Simulation summary

nitrogen impurity at the CSL Σ5 (210)[001] symmetric tilt boundary in fcc rhodium, most favorable interstitial site, 1 solute per 0.81 nm² of boundary by r2SCAN (remark: this method missed its lab check) => segregation energy from an interstitial site in bulk Rh (negative if bound) -1.19 eV
C at the coincidence interface of Rh(111) with TiN(001), one solute atom per 1.00 nm², matched at 16:11 surface cells, rotated by 4.3°, TiN strained by 2.4% and -0.8% by r2SCAN (remark: not checked against measurements; an idealized interface, with no sites tried inside the TiN) => segregation energy from an interstitial site in bulk Rh (negative if bound) (most stable site) -0.53 eV
O-segregated Rh(111)/wz-AlN(000-1) coincidence interface, N-terminated, substitution at the most open Rh site, coverage one solute per 0.75 nm², 4 and 3 surface cells matched, relative rotation 30°, AlN strained -0.1% and -0.1% by r2SCAN (remark: not checked against measurements; an idealized interface, with no sites tried inside the AlN) => segregation energy from an interstitial site in bulk Rh (negative if bound) -1.32 eV
hydrogen at the coincidence-lattice interface of rhodium (111) with the tantalum-terminated (0001) face of WC-type TaN, Γ = 1/1.00 atoms/nm², 16:13 interface supercell, twisted by 13.9°, TaN lattice strained 1.5% and 1.5% by r2SCAN (remark: not checked against measurements; an idealized interface, with no sites tried inside the TaN) => segregation energy from an interstitial site in bulk Rh (negative if bound) (most stable site) -0.49 eV
H segregant at the O-terminated Rh(111)/SiO2(0001) coincidence interface (SiO2 as α-quartz), Γ = 1/0.81 atoms/nm², 13:4 interface supercell, twisted by 13.9°, SiO2 lattice strained -1.5% and -1.5% by RPBE (remark: not checked against measurements; an idealized interface, with no sites tried inside the SiO2) => segregation energy from an interstitial site in bulk Rh (negative if bound) (most stable site) -1.14 eV
B atom at the coherent Rh/Ru interface with Rh(111) ∥ Ru(0001), replacing rhodium 2.5 Å away from the interface, one solute atom every 0.75 nm², ruthenium strained -0.6% and -0.6% to fit a 1:1 ratio of surface cells at 0° rotation by r2SCAN (remark: not checked against measurements; an idealized interface, with no sites tried inside the Ru; the solute relaxes over 1 Å off that site) => segregation energy from an interstitial site in bulk Rh (negative if bound) 1.25 eV